Computed values

PBEsol gives Ta2Se3 [P21/m] a frequency of the lowest Γ-point optical mode (negative values denote imaginary frequencies) of 79.36 cm-1.
PBEsol predicts that Ba2MgS3 [P-3m1] has a frequency of the lowest Γ-point optical mode (negative values denote imaginary frequencies) of 66.57 cm-1, a mean electronic dielectric constant ε∞ of 5.575, a n_avg (long-wavelength limit, mean over directions) of 2.361 and a ne − no of 0.024.
MACE-MPA-0 (machine-learned potential) gives TaIr5 [C2/m] a frequency of the lowest Γ-point optical mode (negative values denote imaginary frequencies) of 95.66 cm-1.
HSE06+D3(BJ) gives V3S2 [I4/mmm] a frequency of the lowest Γ-point optical mode (negative values denote imaginary frequencies) of 118.9 cm-1.
PBEsol predicts that Na4RaP2 [R-3m] (-1% uniaxial strain along [1-100]) has a frequency of the lowest Γ-point optical mode (negative values denote imaginary frequencies) of 55.72 cm-1.
r2SCAN+D3(BJ) predicts that SrBi2O4 [C2/m] (+1.5% (100) biaxial strain, out-of-plane dimension fixed) has a frequency of the lowest Γ-point optical mode (negative values denote imaginary frequencies) of 34.16 cm-1.
r2SCAN+D3(BJ) predicts that 4Hb-tantalum disulphide (-2.25% (11-20) biaxial strain, out-of-plane dimension fixed) has a frequency of the lowest Γ-point optical mode (negative values denote imaginary frequencies) of 23.59 cm-1.
PBEsol predicts that Mg2YPd2 [I4/mmm] has a frequency of the lowest Γ-point optical mode (negative values denote imaginary frequencies) of 94.03 cm-1.
LDA predicts that Ga3AlN2Sb2 [Cmm2] has a frequency of the lowest Γ-point optical mode (negative values denote imaginary frequencies) of -151.8 cm-1.
r²SCAN gives Nb5Cu [Cmmm] a frequency of the lowest Γ-point optical mode (negative values denote imaginary frequencies) of 112.1 cm-1.
LDA gives FeV [Pm-3m] (-3% (001) biaxial strain) (remark: doubtful) a frequency of the lowest Γ-point optical mode (negative values denote imaginary frequencies) of 189.1 cm-1.
HSE06+D3(BJ) predicts that ZrTi2S2Se4 [P3m1] has a frequency of the lowest Γ-point optical mode (negative values denote imaginary frequencies) of 33.67 cm-1.